DFT results

r2SCAN run on ZrAg2 (I4/mmm, tetragonal), in the unit cell of YAg2 finished: lowest zone-center optical phonon frequency (negative if imaginary) = 95.25 cm^-1
vdW-DF3-opt2 run on ordered Ta0.5Nb1.5Se (P4mm, tetragonal) finished: mean atomic volume = 19 Å^3/atom